Calculated properties

Q: What does rev-vdW-DF2 give for *Hf(NH)Br → *HfNBr + *H on the Hf/N-terminated HfN(100) facet (remark: this method puts whole depositions too far uphill; the program warned about an electronic state)?
A: The reaction energy (each species adsorbed separately) is 0.49 eV.

Q: What does r2SCAN meta-GGA give for an H atom (neighbours Zn at 1.66 Å (which has 3 O), Zn at 1.75 Å (3 O); nearest O at 2.69 and 2.70 Å) at an O vacancy holding one H (charge -1; as H on metal; the missing O was bonded to 1 In and 3 Zn; nearest metals Zn at 1.7 Å, Zn at 1.9 Å, Zn at 2.6 Å, In at 3.1 Å and Ga at 3.3 Å) in InGaZnO4 with an amorphous structure (remark: such values missed their lab check, which had only other elements; a learned potential made the glass; metals trap two of the electrons, and in HSE06 such forms are almost never as stable as charge +1)?
A: The quadrupole coupling C_Q of ²H is 0.054 MHz and the field-gradient asymmetry η is 0.45.